Q: What does DFT (PBEsol) give for a freestanding sheet of Ge<sub>2</sub>PbC<sub>3</sub> (under +1.2% of biaxial strain in its plane)?
A: The lattice parameter a is 3.006 Å and the height difference Δz between the highest and lowest atoms is 7.586 Å.

Q: What does DFT (PBEsol) give for a boron-for-carbon substitution (site 2 of 6) in ZrSiC<sub>2</sub> in #156 (1 in 24)?
A: The lattice parameter a is 3.306 Å, the cell parameter along the c axis is 16.80 Å, the mean dopant–neighbour distance over the 4 closest atoms is 2.052 Å and the per-atom volume change ΔV/V<sub>0</sub> is 0.969 %.

Q: What does DFT (PBEsol) give for Si3CGe2 in Cm?
A: The lattice parameter a is 6.296 Å, the cell length b is 10.94 Å and the cell parameter along the c axis is 3.599 Å.

Q: What does DFT (PBEsol) give for a gallium-for-germanium substitution in PtGeO<sub>3</sub> in #9 (25% Ga)?
A: The lattice parameter a is 3.955 Å, the cell length b is 12.14 Å, the cell parameter along the c axis is 5.183 Å, the mean dopant–neighbour distance over the 5 closest atoms is 2.011 Å and the per-atom volume change ΔV/V<sub>0</sub> is -0.611 %.

Q: What does DFT (PBEsol) give for SnZnTi<sub>6</sub> in #187?
A: The lattice parameter a is 5.721 Å and the cell parameter along the c axis is 4.674 Å.

Q: What does DFT (PBEsol) give for an aluminum-for-silicon substitution (14-fold site) in TiZrGe<sub>2</sub>Si<sub>2</sub> in #5 (1 in 12)?
A: The lattice parameter a is 5.027 Å, the cell length b is 8.572 Å, the cell parameter along the c axis is 5.098 Å, the mean dopant–neighbour distance over the 14 closest atoms is 2.945 Å and the per-atom volume change ΔV/V<sub>0</sub> is 0.549 %.

Task: estimate the r2SCAN meta-GGA result for a carbon-for-nitrogen substitution (site 1 of 2) in Ti<sub>2</sub>N<sub>2</sub>O in #9 (25% C).
Answer: lattice parameter a 8.750 Å, cell length b 5.241 Å, cell parameter along the c axis 5.683 Å, mean dopant–neighbour distance over the 4 closest atoms 2.144 Å and per-atom volume change ΔV/V<sub>0</sub> 2.662 %

Task: estimate the DFT (PBEsol) result for PtPdTe<sub>2</sub>Se<sub>2</sub> in #156.
Answer: lattice parameter a 3.910 Å and cell parameter along the c axis 9.799 Å

Q: What does r2SCAN meta-GGA give for W<sub>2</sub>Ta<sub>4</sub>CN<sub>5</sub> in #6?
A: The lattice parameter a is 5.237 Å, the cell length b is 2.901 Å and the cell parameter along the c axis is 8.952 Å.

Task: estimate the DFT (PBEsol) result for SrTiO3 in Amm2.
Answer: lattice parameter a 3.888 Å, cell length b 5.508 Å and cell parameter along the c axis 5.514 Å

Q: What does DFT (PBE) give for W in Im-3m?
A: The lattice parameter a is 3.183 Å, the theoretical density is 18.93 g/cm3, the average distance from each atom to its closest neighbor is 2.757 Å and the avg. distance from W to its 8 NNs is 2.757 Å.
When it is measured, a = 3.16 Å (powder, Debye-Scherrer X-ray diffraction) and the density is 19.3 g/cm³ (bcc, wire).

Q: What does r2SCAN meta-GGA give for a sulfur-for-nitrogen substitution (next to 4 In) in AlInN<sub>2</sub> in #156 (6.25% S)?
A: The lattice parameter a is 3.340 Å, the cell parameter along the c axis is 11.11 Å, the mean dopant–neighbour distance over the 4 closest atoms is 2.449 Å and the per-atom volume change ΔV/V<sub>0</sub> is 3.665 %.

Q: What does DFT (PBE) give for AlB<sub>2</sub>P<sub>3</sub> in #156?
A: The lattice parameter a is 3.418 Å, the cell parameter along the c axis is 8.652 Å, the theoretical density is 2.684 g/cm3, the average distance from each atom to its closest neighbor is 2.036 Å and the shortest interatomic distance is 1.974 Å.

Q: What does PBE+D3(BJ) give for a selenium-for-tellurium substitution in moncheite (PtTe<sub>2</sub>) (1 in 18)?
A: The lattice parameter a is 4.037 Å, the cell parameter along the c axis is 5.068 Å, the mean dopant–neighbour distance over the 3 closest atoms is 2.609 Å and the per-atom volume change ΔV/V<sub>0</sub> is -0.893 %.

Task: estimate the r2SCAN meta-GGA result for NbVCO in R3m.
Answer: lattice parameter a 3.066 Å and cell parameter along the c axis 15.34 Å

Q: What does PBE+D3(BJ) give for an antimony-for-molybdenum substitution (site 1 of 3) in Mo<sub>2</sub>SSe<sub>3</sub> in #187 (1 in 12)?
A: The lattice parameter a is 3.292 Å, the cell parameter along the c axis is 24.95 Å, the mean dopant–neighbour distance over the 6 closest atoms is 2.657 Å and the per-atom volume change ΔV/V<sub>0</sub> is 2.338 %.

Q: What does DFT (PBEsol) give for a chlorine-for-nitrogen substitution (next to 5 Hf and 1 Zr) in ZrHfN<sub>2</sub> in #129 (1 in 16)?
A: The lattice parameter a is 3.232 Å, the cell parameter along the c axis is 9.134 Å, the mean dopant–neighbour distance over the 6 closest atoms is 2.491 Å and the per-atom volume change ΔV/V<sub>0</sub> is 3.024 %.

Task: estimate the DFT (PBE) result for a bismuth-for-iridium substitution (site 2 of 2) in Ir<sub>3</sub>RuO<sub>8</sub> in #65 (1 in 6).
Answer: lattice parameter a 6.554 Å, cell length b 6.491 Å, cell parameter along the c axis 6.446 Å, mean dopant–neighbour distance over the 6 closest atoms 2.193 Å and per-atom volume change ΔV/V<sub>0</sub> 5.022 %

Task: estimate the DFT (PBE) result for Al<sub>3</sub>GaAs<sub>4</sub> in #10.
Answer: lattice parameter a 6.048 Å, cell length b 3.810 Å and cell parameter along the c axis 6.588 Å

Task: estimate the DFT (PBEsol) result for Co2Pd in Immm.
Answer: lattice parameter a 2.590 Å, cell length b 3.495 Å, cell parameter along the c axis 7.918 Å, theoretical density 10.39 g/cm3, average distance from each atom to its closest neighbor 2.487 Å and shortest interatomic distance 2.455 Å

Q: What does DFT (PBE) give for a phosphorus-for-sulfur substitution in Cd<sub>3</sub>MgS<sub>4</sub> in #215 (1 in 16)?
A: The lattice parameter a is 5.875 Å, the mean dopant–neighbour distance over the 4 closest atoms is 2.521 Å and the per-atom volume change ΔV/V<sub>0</sub> is 0.260 %.

Task: estimate the r2SCAN meta-GGA result for an antimony-for-molybdenum substitution (site 2 of 3) in a sheet of Mo<sub>3</sub>TaSe<sub>8</sub> (1 in 9).
Answer: lattice parameter a 3.399 Å, cell length b 11.77 Å, height difference Δz between the highest and lowest atoms 3.503 Å, mean dopant–neighbour distance over the 6 closest atoms 2.705 Å and areal strain based on area per atom 1.817 %

Task: estimate the DFT (PBE) result for a phosphorus-for-carbon substitution (site 1 of 2) in 4H-SiC (1 in 16).
Answer: lattice parameter a 3.137 Å, cell parameter along the c axis 10.28 Å, mean dopant–neighbour distance over the 4 closest atoms 2.182 Å and per-atom volume change ΔV/V<sub>0</sub> 3.738 %

Task: estimate the DFT (PBE) result for a gallium-for-tin substitution in SnSi<sub>4</sub>C<sub>5</sub> in #160 (1 in 4).
Answer: lattice parameter a 3.168 Å, cell parameter along the c axis 39.35 Å, mean dopant–neighbour distance over the 4 closest atoms 2.004 Å and per-atom volume change ΔV/V<sub>0</sub> -1.758 %

Q: What does r2SCAN meta-GGA give for Al<sub>2</sub>TiZrSb<sub>2</sub> in #22?
A: The lattice parameter a is 5.428 Å, the cell length b is 9.265 Å and the cell parameter along the c axis is 9.432 Å.

Q: What does r2SCAN meta-GGA give for a zinc-for-aluminum substitution (next to 8 Al, 3 Mo and 1 Ti) in Al<sub>6</sub>MoTi in #12 (1 in 18)?
A: The lattice parameter a is 9.260 Å, the cell length b is 3.763 Å, the cell parameter along the c axis is 7.599 Å, the mean dopant–neighbour distance over the 12 closest atoms is 2.771 Å and the per-atom volume change ΔV/V<sub>0</sub> is -0.266 %.

Q: What does DFT (PBEsol) give for BiLa<sub>2</sub> in #139?
A: The lattice parameter a is 4.626 Å, the cell parameter along the c axis is 18.33 Å, the theoretical density is 8.240 g/cm3, the average distance from each atom to its closest neighbor is 3.323 Å and the shortest interatomic distance is 3.271 Å.

Task: estimate the DFT (PBE) result for a freestanding sheet of ZnGeCl<sub>6</sub>.
Answer: lattice parameter a 6.172 Å and height difference Δz between the highest and lowest atoms 2.726 Å

Task: estimate the r2SCAN+D3(BJ) result for SnTiSSe<sub>3</sub> in #6.
Answer: lattice parameter a 6.038 Å, cell length b 3.630 Å, cell parameter along the c axis 6.490 Å and conventional unit cell angle β 91.01 °

Q: What does DFT (PBEsol) give for an indium-for-gallium substitution in β-AlGaO<sub>3</sub> (1 in 6)?
A: The lattice parameter a is 12.23 Å, the cell length b is 3.030 Å, the cell parameter along the c axis is 5.749 Å, the mean dopant–neighbour distance over the 6 closest atoms is 2.147 Å and the per-atom volume change ΔV/V<sub>0</sub> is 2.727 %.

Task: estimate the DFT (PBEsol) result for an oxygen-for-nitrogen substitution (site 4 of 4) in Zr<sub>3</sub>Hf<sub>3</sub>N<sub>4</sub> in #8 (25% O).
Answer: lattice parameter a 15.63 Å, cell length b 3.217 Å, cell parameter along the c axis 5.575 Å, mean dopant–neighbour distance over the 6 closest atoms 2.302 Å and per-atom volume change ΔV/V<sub>0</sub> 0.214 %

Task: estimate the DFT (PBEsol) result for an antimony-for-selenium substitution in Fe<sub>2</sub>In<sub>2</sub>CSe in #99 (1 in 4).
Answer: lattice parameter a 3.582 Å, cell parameter along the c axis 8.180 Å, mean dopant–neighbour distance over the 4 closest atoms 2.556 Å and per-atom volume change ΔV/V<sub>0</sub> 1.070 %